{"formula": "rhombohedral PtCoO2", "sg": "R-3m, #166", "case": "(11-20) surface, 8.4 Å film", "xc": "PBE+U", "E_vac − EF [eV]": 4.51}
{"formula": "SiGe", "sg": "Cm", "case": "Ga substituting for Si (site 2 of 6), 1 in 18", "lab value": "Si0.5Ge0.5 (alloy, amorphous): optical gap 1.45 eV (film, hydrogenated a-Si,Ge:H, about 50 at.% Ge, glow discharge, Tauc plot)", "xc": "PBE", "calculated energy separation between the highest filled and lowest empty states [eV]": 0.000, "calculated largest gap near EF [eV]": 0.239}
{"formula": "orthorhombic W2RuIrO8", "sg": "Cmm2, #35", "xc": "PBE", "remark": "doubtful", "N(E) within ~0.4 eV of EF [states/eV per atom]": 0.362}
{"formula": "trigonal In3ScAl2N6", "sg": "P31m, #157", "xc": "LDA", "calculated largest gap near EF [eV]": 1.345, "calculated energy separation between the highest filled and lowest empty states [eV]": 1.345}
{"formula": "cubic Mg3SnSe4", "sg": "Pm-3m, #221", "xc": "WC", "bulk elastic modulus [GPa]": 62}
{"formula": "rhombohedral Mn2Co4GaSi", "sg": "R-3m, #166", "case": "neutral manganese-on-silicon antisite, 32-atom cell", "xc": "PBEsol", "average outward displacement of the defect's nearest neighbors [angstrom]": 0.019, "largest displacement magnitude among host-lattice atoms [angstrom]": 0.026}
{"formula": "ordered BiSbSe1.5Te1.5", "case": "neutral selenium-on-antimony antisite (3-fold site) in a sheet, 20-atom cell", "xc": "PBEsol", "calculated largest gap near EF [eV]": 0.340, "calculated energy separation between the highest filled and lowest empty states [eV]": 0.000}
{"formula": "MnPdTe2", "sg": "P-3m1", "case": "(10-10) surface, 7.1 Å film", "xc": "PBEsol", "surface energy [J/m²]": 0.52}
{"formula": "SrCu2Ga", "sg": "R-3m", "case": "(11-20) surface, 8.5 Å film", "xc": "PBE+D3(BJ)", "E_vac − EF [eV]": 3.54}
{"formula": "trigonal ordered HgS0.5Te0.5", "sg": "P3m1, #156", "xc": "LDA", "V/N [Å3/atom]": 29.1}
{"formula": "tetragonal CoPdGe", "sg": "P4/nmm, #129", "case": "(100) surface, 7.1 Å film", "xc": "optB88-vdW", "calculated E_gap [eV]": 0.00}
{"formula": "γ-CuBr", "sg": "F-43m", "case": "(110) surface, 4.0 Å film", "xc": "HSE06", "ionization energy [eV]": 5.73}
{"formula": "monoclinic GeAs", "sg": "C2/m", "case": "sheet, 2 layers", "xc": "r²SCAN+D3(BJ)", "ionization energy [eV]": 5.08}
{"formula": "tetragonal ZrO2", "case": "(100) surface, 9.0 Å film", "xc": "PBEsol", "nearest-neighbor distance averaged over all atoms [angstrom]": 2.047, "geometric slab thickness excluding atomic radii [angstrom]": 7.287, "smallest interatomic separation [angstrom]": 2.005}
{"formula": "tetragonal TiAuCu2", "sg": "P4/mmm, #123", "xc": "PET-OMat-S (machine-learned potential)", "formation energy [eV per atom]": -0.11}
{"formula": "Hf2Zr3S10", "sg": "C2/m", "case": "sheet, 2 layers", "xc": "PBE+D3(BJ)", "remark": "doubtful: differences from other cells or methods may come from unequal k-meshes, smearings or other settings", "electron effective mass m* [m₀]": 0.49}
{"formula": "hexagonal CoAg", "sg": "P-6m2, #187", "xc": "PBE", "magnetic moment per atom [Bohr magnetons per atom]": 0.88}
{"formula": "NbW3S7Se", "sg": "P3m1", "case": "Sb substituting for S (site 1 of 7), 1 in 21", "xc": "optB88-vdW", "remark": "doubtful: the average over energy may be far from the value at the Fermi level itself, and can even change the other way", "N(E) within ~0.4 eV of EF [states/eV per atom]": 0.196}
{"formula": "rock-salt AlAs", "xc": "r2SCAN", "unit cell dimension a [angstrom]": 5.259}
{"formula": "tetragonal ordered Mg0.75Cd0.25O", "sg": "P4/mmm, #123", "case": "chlorine replacing oxygen (site 2 of 3), under -1% of biaxial strain in the (001) plane, 1 in 16", "xc": "PBEsol", "substitution energy [eV]": 4.95}
{"formula": "InScAl2O6", "sg": "P21/c", "xc": "PBEsol", "calculated minimum vertical band gap [eV]": 1.851}
{"formula": "In3AlGa2S3Se3", "case": "tellurium replacing selenium in a sheet, 1 in 9", "xc": "vdW-DF", "remark": "doubtful", "E_vac − E_CBM [eV]": 3.98}
{"formula": "rhombohedral TaSTe", "sg": "R3m, #160", "case": "2D sheet, 5 layers", "xc": "LDA", "N(E) within ~0.2 eV of EF [states/eV per atom]": 0.728}
{"formula": "NbTa2VSe8", "sg": "P-1", "xc": "PBEsol", "remark": "not the ground state", "magnetic moment per atom [Bohr magnetons per atom]": 0.18}
{"formula": "NbReSi4", "sg": "C2/m", "case": "(100) surface, 15.9 Å film", "xc": "PBE", "surface energy [J/m²]": 1.93}
{"formula": "rhombohedral Au5As", "sg": "R32, #155", "xc": "LAK", "N(E) within ~0.4 eV of EF [states/eV per atom]": 0.304}
{"formula": "vacancy-ordered double perovskite Cs2TeCl6", "sg": "Fm-3m, #225", "case": "(111) surface, 6.0 Å film", "xc": "PBEsol", "surface energy [J/m²]": 0.06}
{"formula": "rhombohedral Be3CdS3Se", "sg": "R3m, #160", "case": "(11-20) surface, 7.2 Å film", "xc": "PBEsol", "calculated minimum vertical band gap [eV]": 2.307}
{"formula": "orthorhombic WP2", "sg": "Cmc21, #36", "case": "neutral vacancy on the phosphorus sublattice (4-fold site), 36-atom cell, W-rich", "xc": "PET-MAD-S 1.6 (machine-learned potential)", "formation energy [eV]": 2.18}
{"formula": "4H-SiC", "sg": "P63mc, #186", "case": "(10-10) surface, 8.0 Å film, hydrogen-capped", "xc": "PBE", "ionization energy [eV]": 5.04}
{"formula": "Mo2Co", "sg": "I4/mcm", "xc": "PBEsol", "unit cell dimension a [angstrom]": 5.876, "c-axis lattice parameter [angstrom]": 4.727, "theoretical density [g cm⁻³]": 10.21, "nearest-neighbor distance averaged over all atoms [angstrom]": 2.464, "smallest interatomic separation [angstrom]": 2.364}
{"formula": "ZnGePAs", "sg": "R3m", "case": "(11-20) surface, 8.0 Å film", "xc": "PBE", "calculated minimum vertical band gap [eV]": 0.496}